Task: estimate the r²SCAN result for Ni3Cu in Pm-3m (at 600 K).
Answer: median MFP of heat-carrying phonons 5.9 nm, median group velocity of heat-carrying phonons 2.8 km s⁻¹ and κ-weighted median phonon relaxation time 2.1 ps

Task: estimate the r²SCAN result for AgFeS₂ in I4̄2d (temperature: 300 K).
Answer: a-axis lattice thermal conductivity 1.2 W m⁻¹ K⁻¹, κ_L along b 1.2 W m⁻¹ K⁻¹ and κ_L along c 1.1 W m⁻¹ K⁻¹

Task: estimate the HSE06 with spin–orbit coupling result for negative charge carriers (e⁻) in Sr₂YTaO₆ in P2₁/c.
Answer: S at carrier concentration 1e+18 cm⁻³ and T = 300 K -472 μV/K, S at carrier concentration 1e+19 cm⁻³ and T = 300 K -280 μV/K, S at carrier concentration 1e+20 cm⁻³ and T = 300 K -132 μV/K and S at carrier concentration 1e+21 cm⁻³ and T = 300 K -78 μV/K

Task: estimate the r²SCAN result for K₂YF₅ in Pnma (temperature: 300 K).
Answer: cutoff frequency for 50% of the phonon heat transport 48 cm^-1 and cutoff frequency for 90% of the phonon heat transport 191 cm^-1

Q: What does HSE06 with spin–orbit coupling give for p-type transport in C₆H₆CdN₄O₄ in P1̄ (remark: The holes are so heavy that they may hop rather than move in bands, which the calculation assumes)?
A: The S at carrier concentration 1e+18 cm⁻³ and T = 600 K is 728 μV/K, the S at carrier concentration 1e+19 cm⁻³ and T = 600 K is 530 μV/K, the S at carrier concentration 1e+20 cm⁻³ and T = 600 K is 331 μV/K and the S at carrier concentration 1e+21 cm⁻³ and T = 600 K is 125 μV/K.

Q: What does r2SCAN with spin–orbit coupling give for negative charge carriers (e⁻) in K(HF)(H₂PO₄) in P2₁/c?
A: The S at carrier concentration 1e+18 cm⁻³ and T = 900 K is -555 μV/K, the S at carrier concentration 1e+19 cm⁻³ and T = 900 K is -358 μV/K and the S at carrier concentration 1e+20 cm⁻³ and T = 900 K is -173 μV/K.

Q: What does r2SCAN and r2SCAN+rVV10 give for SbAsSe3 in P21/m (remark: has imaginary modes)?
A: The ε_inf is 18.1, the real part of the refractive index is 4.26, the optical birefringence is 1.253, the sub-bandgap reflectance is 0.384, the electronic dipole polarizability is 26.4 Å³ per formula unit and the wavenumber of the highest-lying longitudinal polar phonon is 257 cm^-1.

Q: What does r²SCAN give for huntite-type NdGa₃(BO₃)₄ (temperature: 600 K)?
A: The κ_lat is 2.7 W m⁻¹ K⁻¹, the k_L (no isotope scattering) is 2.7 W m⁻¹ K⁻¹, the phonon thermal conductivity κ_ph in grains of size 100 nm is 2.5 W m⁻¹ K⁻¹, the phonon thermal diffusivity is 0.76 mm²/s, the constant-volume volumetric heat capacity ρc_v is 3.57 MJ/(m³ K) and the anharmonic linewidth/frequency (heat-capacity-weighted, %) is 3.9.

Task: estimate the r²SCAN result for Ti₃AlC₄ in Pm3̄m.
Answer: electron-phonon resistivity at 300 K 17.0 micro-ohm cm

Task: estimate the r²SCAN result for EuMoO₄ in I4₁/a.
Answer: ⟨ω_ph⟩ 333 cm^-1, first-moment Debye temperature 639 K, widest phononic band gap 279 cm^-1, ZPVE 61.9 meV per atom and specific heat c_v at 298 K 0.376 J g⁻¹ K⁻¹

Task: estimate the r²SCAN result for ScAg₂ in I4/mmm (remark: without LO-TO splitting).
Answer: highest Γ-point phonon frequency 213 cm^-1

Q: What does r²SCAN give for ScMo₂O₇F in P2/c (temperature: 600 K)?
A: The cutoff frequency for 50% of the phonon heat transport is 89 cm^-1 and the cutoff frequency for 90% of the phonon heat transport is 602 cm^-1.

Q: What does r2SCAN+U and HSE06 give for fairfieldite (Ca₂Mn(PO₄)₂·2H₂O)?
A: The wavenumber of the highest-lying longitudinal polar phonon is 3295 cm^-1.

Q: What does r2SCAN+rVV10 and r2SCAN give for CdSe in P6₃mc?
A: The mean LO phonon frequency ω_LO is 26 meV.

Task: estimate the r2SCAN and PBEsol+U result for MgInCrS₄ in Imma.
Answer: wavenumber of the highest-lying longitudinal polar phonon 398 cm^-1

Task: estimate the r²SCAN result for ordered Ge₀.₇₅Si₀.₂₅O₂ in P3₂21.
Answer: mean CLTE (100 K) 3.4 ×10⁻⁶ K⁻¹, mean CLTE (200 K) 6.1 ×10⁻⁶ K⁻¹, mean CLTE (300 K) 7.7 ×10⁻⁶ K⁻¹, mean CLTE (400 K) 8.6 ×10⁻⁶ K⁻¹, mean CLTE (500 K) 9.1 ×10⁻⁶ K⁻¹ and mean CLTE (700 K) 9.6 ×10⁻⁶ K⁻¹

Q: What does r²SCAN give for Y₂Si(PO₄)₂(P₂O₇) in P2₁2₁2 (remark: signs depend on the cell's orientation)?
A: The Pockels coefficient r41 is -0.60 pm/V, the Pockels coefficient r52 is -0.29 pm/V and the Pockels coefficient r63 is -0.13 pm/V.

Task: estimate the r2SCAN with spin–orbit coupling result for holes in Hg2P3Cl in C2/c.
Answer: S at carrier concentration 1e+18 cm⁻³ and T = 300 K 498 μV/K, S at carrier concentration 1e+19 cm⁻³ and T = 300 K 304 μV/K, S at carrier concentration 1e+20 cm⁻³ and T = 300 K 134 μV/K and S at carrier concentration 1e+21 cm⁻³ and T = 300 K 43 μV/K

Task: estimate the r2SCAN with spin–orbit coupling result for p-type transport in BeP₂ in P2₁/c.
Answer: S at carrier concentration 1e+18 cm⁻³ and T = 600 K 594 μV/K, S at carrier concentration 1e+19 cm⁻³ and T = 600 K 397 μV/K, S at carrier concentration 1e+20 cm⁻³ and T = 600 K 204 μV/K and S at carrier concentration 1e+21 cm⁻³ and T = 600 K 61 μV/K

Q: What does r²SCAN give for LuBiO₃ in Pnma?
A: The total (electronic + ionic) dielectric constant is 32.2.

Q: What does r2SCAN+U give for NiTeO₄ in Imma (temperature: 300 K)?
A: The intragranular κ_lat along the a axis (grain size 100 nm) is 6.3 W m⁻¹ K⁻¹, the phonon thermal conductivity in the b direction inside one 100 nm grain is 12 W m⁻¹ K⁻¹ and the κ_L along c in a single 100 nm grain is 6.3 W m⁻¹ K⁻¹.

Q: What does r²SCAN give for ordered Mg₀.₇₅Cd₀.₂₅S in P4̄3m?
A: The maximum longitudinal piezoelectric modulus e is 0.35 C m⁻², the highest longitudinal piezoelectric charge constant d is 5.8 pC/N, the largest shear piezoelectric modulus d is 10.0 pC/N, the magnitude of the hydrostatic piezoelectric coefficient d_h is 0.0 pC/N, the maximum longitudinal piezoelectric voltage coefficient g_33* is 90.6 mV m/N and the highest electromechanical coupling constant K² (thickness mode) is 1.9 %.

Q: What does HSE06 with spin–orbit coupling give for negative charge carriers (e⁻) in Sn₃O₄ in P4₂/mbc?
A: The maximum S²σ/τ at 300 K for abs(S) ≥ 100 μV/K is 2.3 ×10¹⁰ W/(m K² s) and the maximum S²σ/τ at 600 K for abs(S) ≥ 100 μV/K is 8.4 ×10¹⁰ W/(m K² s).

Task: estimate the r²SCAN result for dhcp La.
Answer: percent change in lattice parameter a per 1% change in volume 0.32 and Δc/c (%) per 1% ΔV/V 0.35

Q: What does HSE06 with spin–orbit coupling give for p-type transport in CaTiS₃ in Pnma?
A: The S at carrier concentration 1e+18 cm⁻³ and T = 900 K is 517 μV/K, the S at carrier concentration 1e+19 cm⁻³ and T = 900 K is 415 μV/K, the S at carrier concentration 1e+20 cm⁻³ and T = 900 K is 239 μV/K and the S at carrier concentration 1e+21 cm⁻³ and T = 900 K is 117 μV/K.

Task: estimate the r2SCAN+rVV10 and r2SCAN result for rhombohedral CsGeCl₃ in R3m.
Answer: α_e 3.13, electron polaron stabilization energy 80 meV, polaron mass for electrons 1.2 m_0, Fröhlich electron-phonon coupling parameter for holes 1.97, polaronic binding energy of a hole 50 meV and effective mass of the hole polaron 0.34 m_0

Q: What does PBEsol+U give for Ca2IrO4 in Pbca?
A: The ε_inf is 15.1, the ionic contribution to the dielectric constant is 8.80, the real part of the refractive index is 3.89, the optical birefringence is 1.987, the sub-bandgap reflectance is 0.349 and the electronic dipole polarizability is 17.2 Å³ per formula unit.

Q: What does r²SCAN give for LiGaSi2O6 in C2/c (remark: has imaginary modes)?
A: The most negative phonon frequency is -50 cm^-1, the high-frequency edge of the phonon DOS is 1195 cm^-1 and the highest LO phonon frequency at Γ is 1195 cm^-1.

Task: estimate the r²SCAN result for BaMg₅As₄ in P3̄m1.
Answer: Ba-projected mean phonon frequency 88 cm^-1, Mg-projected mean phonon frequency 217 cm^-1 and As-projected mean phonon frequency 143 cm^-1

Q: What does r²SCAN give for BeCdGe2As4 in I-4?
A: The specific heat c_v at 298 K is 0.319 J g⁻¹ K⁻¹.

Q: What does r²SCAN give for AgAlP2S6 in Fdd2?
A: The Ag-projected mean phonon frequency is 45 cm^-1, the Al-projected mean phonon frequency is 269 cm^-1, the P-projected mean phonon frequency is 413 cm^-1 and the S-projected mean phonon frequency is 249 cm^-1.

Q: What does r²SCAN give for La₂Te₄O₁₁ in C2/c?
A: The rms displacement of O along the a axis at 298 K is 0.107 Å, the u_rms(O) along b at 298 K is 0.114 Å and the rms thermal displacement of O atoms parallel to c at 298 K is 0.119 Å.